Computed values

Calculations on CaCuF6Rb2 in P4/mmm, #123 with r2SCAN meta-GGA yield a distance to the next valence band of its spin of 1.24 eV.